* antipolar o-Hf0.5Zr0.5O2 (100) film (Pbca, freestanding, 6 cation layers thick), indexed on a 10.0 × 5.2 × 5.1 Å cell, Hf and Zr in alternate planes, with 1 × (O added as a peroxide) on each face per 27 Å² cell: r2SCAN+rVV10 (remark: not checked against measurements) ⟨M–O⟩ bond length of 2-coordinated surface O atoms 2.03 angstrom, mean QTAIM charge of surface O with 2 nearest-neighbour cations -1.25 e, ⟨M–O⟩ bond length of 3-coordinated surface O atoms 2.11 angstrom, mean QTAIM charge of surface O with 3 nearest-neighbour cations -1.32 e, ⟨M–O⟩ bond length of 4-coordinated surface O atoms 2.20 angstrom, mean QTAIM charge of surface O with 4 nearest-neighbour cations -1.34 e
* unsupported (011) nanosheet comprising 8 cationic layers of orthorhombic Pca21-ZrO2, polar axis c, bare: r2SCAN+rVV10 (remark: not checked against measurements; it may have no barrier to the lower form; only metastable) average bond length of 2-fold coordinated O at the negative polar surface 2.01 angstrom, avg. O Bader charge (bound to 2 cations, negative polar face) -1.25 e, average bond length of 3-fold coordinated O at the negative polar surface 2.12 angstrom, avg. O Bader charge (bound to 3 cations, negative polar face) -1.31 e
* unsupported (111) nanosheet comprising 10 cationic layers of orthorhombic Pca21-HfO2, polar axis c, with 1 × (OH⁻ added on the positive face and H⁺ added on the negative face) per 45 Å² cell: r2SCAN+rVV10 (remark: not checked against measurements) ⟨M–O⟩ bond length of 2-coordinated O at the positive polar (P⁺) termination 2.02 angstrom, average q_Bader of O bound to 2 cations (P+ face) -1.28 e, ⟨M–O⟩ bond length of 3-coordinated O at the positive polar (P⁺) termination 2.16 angstrom, average q_Bader of O bound to 3 cations (P+ face) -1.33 e, ⟨M–O⟩ bond length of 4-coordinated O at the positive polar (P⁺) termination 2.18 angstrom, average q_Bader of O bound to 4 cations (P+ face) -1.34 e